PtSc6P2Se3 (space group P-1, no. 2), neutral platinum-on-phosphorus antisite defect, 36-atom cell, μi = μi(pure element) | optPBE-vdW (remark: doubtful: it includes the strain energy of another functional's geometry) | formation energy E_f 1.35 eV
Ru2LaSiAs (space group I4mm, no. 107), neutral arsenic vacancy, 25-atom cell, μi = μi(pure element) | PET-OMAD-S (machine-learned potential) | formation energy E_f 4.32 eV
K2SrThSe4 (space group P2/m), neutral O interstitial, 32-atom cell, from the pure elements | HSE | formation energy E_f -1.16 eV
VNb3TaN5 (space group P3m1, no. 156), neutral niobium vacancy (site 3 of 3), 40-atom cell, μi = μi(pure element) | r2SCAN+D3(BJ) | formation energy E_f 4.27 eV
Al3Cu3Ni2 (space group P-62m, no. 189), neutral copper vacancy, 24-atom cell, μi = μi(pure element) | GGA-PBEsol | formation energy E_f 1.09 eV
CaNb2Ir2 (space group I4/mmm), neutral Ca-on-Ir antisite, 25-atom cell, from the pure elements | HSE (remark: doubtful: it includes the strain energy of another functional's geometry) | formation energy E_f 6.23 eV
HZn2BO4 (space group P2_1, no. 4), neutral oxygen vacancy (site 4 of 4), 32-atom cell, μi = μi(pure element) | SevenNet-l3i5 (machine-learned potential) | formation energy E_f 5.13 eV
Al8PAs5Sb2 (space group Cm), neutral Al vacancy (site 4 of 8), 32-atom cell, from the pure elements | PET-OMat-S (machine-learned potential) | formation energy E_f 3.04 eV
Mg3CdSn2O8 (space group C2/m), neutral O vacancy (next to 1 Cd, 1 Mg and 2 Sn), 28-atom cell, from the pure elements | TPSS (remark: doubtful: it includes the strain energy of another functional's geometry) | formation energy E_f 4.36 eV
ZrTiMoPd (space group F-43m), neutral Ti vacancy, 32-atom cell, from the pure elements | GGA-PBEsol | formation energy E_f 3.70 eV
stannite-type CuMn2InSe4 (space group I-42m), neutral Mn interstitial, 32-atom cell, from the pure elements | MACE-MPA-0 (machine-learned potential) (remark: doubtful) | formation energy E_f 1.62 eV
PtRhScY (space group P4mm, no. 99), neutral platinum vacancy, 32-atom cell, μi = μi(pure element) | SevenNet-0 (machine-learned potential) | formation energy E_f 2.35 eV
CrTi4CN4 (space group C2/m, no. 12), neutral carbon-on-nitrogen antisite defect (next to 2 Cr and 4 Ti), 30-atom cell, μi = μi(pure element) | PET-OMat-S (machine-learned potential) (remark: not the ground state) | formation energy E_f 1.47 eV
SrPd2ZnGa (space group I-4m2), neutral Zn vacancy, 25-atom cell, from the pure elements | optB88-vdW (remark: doubtful: it includes the strain energy of another functional's geometry) | formation energy E_f 0.98 eV
NiPd3Si4 (space group Pm, no. 6), neutral palladium vacancy (site 2 of 3), 32-atom cell, μi = μi(pure element) | HSE (remark: doubtful: it includes the strain energy of another functional's geometry) | formation energy E_f 2.77 eV
ZnNb3 (space group Pm-3n, no. 223), neutral carbon at an interstitial site, supercell size: 32 atoms, chemical potential limit: Zn-rich | r²SCAN | formation energy E_f 0.55 eV
SnGe6Si (space group Cm, no. 8), neutral silicon vacancy (next to 4 Ge), 48-atom cell, μi = μi(pure element) | HSE (remark: doubtful: it includes the strain energy of another functional's geometry) | formation energy E_f 2.75 eV
Mo2WSn2S10 (space group P1, no. 1), neutral sulfur-on-molybdenum antisite defect, 30-atom cell, μi = μi(pure element) | r2SCAN+rVV10 | formation energy E_f 5.05 eV
LaSrNaBr6 (space group P3, no. 143), neutral lanthanum self-interstitial, 27-atom cell, μi = μi(pure element) | HSE (remark: doubtful: it includes the strain energy of another functional's geometry) | formation energy E_f 2.35 eV
Zr2HfN (space group Cmc2_1, no. 36), neutral hafnium vacancy, 32-atom cell, μi = μi(pure element) | HSE (remark: doubtful: it includes the strain energy of another functional's geometry) | formation energy E_f 4.31 eV
Ge3Si11 (space group Cm), neutral Si vacancy (site 2 of 11), 28-atom cell, Si-rich | HSE (remark: doubtful: it includes the strain energy of another functional's geometry) | formation energy E_f 4.42 eV
ZnCd3SSe3 (space group Amm2, no. 38), neutral cadmium vacancy (next to 1 S and 3 Se), 32-atom cell, μi = μi(pure element) | r2SCAN+D3(BJ)-ATM | formation energy E_f 3.96 eV
SnCa2S4 (space group Ama2, no. 40), neutral sulfur vacancy (site 3 of 3), 28-atom cell, μi = μi(pure element) | HSE | formation energy E_f 1.29 eV
ZnCd3S3Te (space group P3m1, no. 156), neutral zinc-on-tellurium antisite defect, 32-atom cell, μi = μi(pure element) | r²SCAN | formation energy E_f 2.39 eV